DFT results

Task: estimate the HSE result for Sn adatom on free-standing monolayer 2H-WS2 (remark: such sites, shapes and spins missed their lab check).
Answer: elevation of the tin atom above the sheet's outer plane of atoms with charge +1 2.21 Å, net Bader charge of Sn in the +1 charge state 0.78 e, M_tot (spin only, q = 0) 2 μB, shortest Sn–S bond length, charge state 0 2.61 Å, elevation of the tin atom above the sheet's outer plane of atoms with charge 0 2.60 Å and net Bader charge of Sn in the 0 charge state 0.24 e